Computed values

crystal; system; method; remark; potential energy change ΔE_pot from the resting slab and far-off projectile [eV]
adsorbate-free Pt(111); one impact of a neutral 4 eV Xe atom, at peak projectile force in an impact at 45° to the surface normal on a slab at 0 K, incoming line at perpendicular distances of 0.88 and 1.29 Å from two uppermost Pt atoms; RPBE on r2SCAN geometries; "not checked against measurements; one trajectory, not a mean"; 2.68